ωB97M-V//ωB97X-D3(BJ) run on gaseous LaFCl2, name: dichlorofluorolanthanum finished: La 6s share of the extra electron's orbital in the relaxed anion = 46 %, La 5d share of the extra electron's orbital in the relaxed anion = 35 %, share of the extra electron's orbital in the relaxed anion that lies outside the free atoms' occupied shells = 18 %, root-mean-square radius of the extra electron's orbital in the relaxed anion = 2.5 Å
ωB97M-V//ωB97X-D3(BJ) run on gaseous LaCl2(NMe2), name: dichloro(dimethylamido)lanthanum finished: La 6s share of the extra electron's orbital in the relaxed anion = 45 %, La 5d share of the extra electron's orbital in the relaxed anion = 34 %, share of the extra electron's orbital in the relaxed anion that lies outside the free atoms' occupied shells = 19 %, root-mean-square radius of the extra electron's orbital in the relaxed anion = 2.6 Å